First-principles data

We ran HSE06 on monoclinic Ca2Ti6O11N2 (Cm) and found that its calculated band-gap energy is 3.60 eV.